Simulation summary

We ran r²SCAN on NdOs4B4 (space group P42/n) and found that its stiffness coefficient c11 is 370 GPa, its stiffness coefficient c12 is 224 GPa, its stiffness coefficient c13 is 194 GPa, its stiffness coefficient c33 is 490 GPa, its stiffness coefficient c44 is 127 GPa and its stiffness coefficient c66 is 131 GPa. We ran r²SCAN on Rb2KSbF6 (space group R3) and found that its average net Bader charge per Rb atom is 0.90 e, its average net Bader charge per K atom is 0.90 e, its average net Bader charge per Sb atom is 2.21 e and its average net Bader charge per F atom is -0.82 e. We ran r²SCAN on Pt6Cu5Au (space group Immm) and found that its CIELAB lightness is 83, its CIELAB a* is 2, its b* (CIELAB color) is 6 and its chroma (C*_ab) is 7. We ran r2SCAN + SOC on triclinic C30H26N4S4 (space group P-1) and found that its magnitude of the valence-band spin splitting is 0.00 meV, its α (VB spin splitting) is 0.00 eV Å, its SOC-induced conduction-band spin splitting is 0.00 meV and its spin-splitting parameter α of the conduction band is 0.00 eV Å. We ran r2SCAN+rVV10 shifted to the HSE06 gap on La4N2Se3 (space group C2/c) and found that its calculated absorption onset energy minus bandgap is 0.18 eV, its lowest photon energy with direct absorption coefficient α_dir ≥ 10 μm⁻¹ is 3.35 eV, its 589 nm absorption coefficient due to k-conserving transitions is 0.00 per μm and its maximum theoretical PV efficiency for a 0.5-micrometer-thick absorber (direct absorption only) is 10.4 %. When monoclinic Ho3PrS6 (space group P21/m) is calculated with r²SCAN, the electron effective mass m_e* along the b direction is 0.41 m₀, the electron effective mass at 14° from the normal to the ab plane is 0.90 m₀ and the electron effective mass at 14° from the a axis is 1.4 m₀. When tetragonal AlZnTiZr (space group P4mm) is calculated with r²SCAN, the Al 3p orbital occupancy per atom is 2.4 and the occupied Al 3p band center relative to the Fermi level is -2.92 eV. We ran HSE06 on cubic U3MgRb4O12 (space group Im-3m) and found that its calculated VBM–CBM gap is 3.97 eV. When cubic Mg3Y3C (space group Fd-3m) is calculated with r²SCAN, the CIELAB lightness is 79, the CIELAB a* is 3, the b* (CIELAB color) is 6 and the chroma (C*_ab) is 7. We ran r²SCAN on Y2Ir4AlSi3 (space group P-4m2) and found that its bulk modulus B is 186 GPa. When monoclinic C4H10ClF2N (space group P21/c) is calculated with HSE06, the calculated lowest direct bandgap is 7.30 eV and the calculated E_gap with SO coupling is 7.24 eV. We ran r2SCAN+rVV10 on monoclinic ScMgKS3 (space group P21/m) and found that its n-type DOS effective mass is 1.6 m₀, its CB effective density of states at room temperature is 5e+19 cm^-3, its energy separation between the two lowest conduction bands is 0.33 eV, its hole effective mass is 1.5 m₀, its valence-band density-of-states effective mass is 1.7 m₀ and its effective density of states in the valence band at room temperature is 5.5e+19 cm^-3.